Task: estimate the r²SCAN+rVV10 result for FeCu2In4 [I4/mmm] (remark: not the ground state).
Answer: magnetic moment per atom 0.28 μB per atom

Q: What does B3LYP give for SnSi2 [I-4m2] (+2% equibiaxial strain in (001), other strain components zero)?
A: The calculated smallest valence-to-conduction band gap at the same k-point is 1.508 eV.

Q: What does PBEsol give for SnSiO4 [Cmmm]?
A: The min. optical phonon freq. at Γ (imag. as negative) is 135.0 1/cm, the average κ_L at 300 K is 29.69 W/(m·K) and the direction-averaged lattice contribution to the thermal conductivity at 300 K with every element isotopically pure is 30.91 W/(m·K).

Q: What does r2SCAN give for Mg7S2Se3Te2 [R3m]?
A: The formation energy per atom is -1.37 eV per atom.

Q: What does HISS give for EuCa2Zn2 [Cmmm]?
A: The magnetic moment per atom is 1.51 μB per atom.

Task: estimate the SevenNet-l3i5 (machine-learned potential) result for Ba2SbZnN [P4/mmm].
Answer: Hill-averaged shear modulus G_H 15.83 GPa, E_VRH 41.48 GPa, single-crystal elastic constant C11 62.04 GPa, single-crystal elastic constant C12 10.60 GPa, single-crystal elastic constant C13 23.17 GPa and single-crystal elastic constant C33 107.5 GPa

Q: What does PBEsol give for CoMoF6 [R-3] (remark: not the ground state; doubtful)?
A: The lattice parameter a is 5.283 Å and the lattice constant c is 13.70 Å.

Task: estimate the LDA result for Ba2HgO2Cl2 [C2/m].
Answer: cell volume per atom 22.8 Å³/atom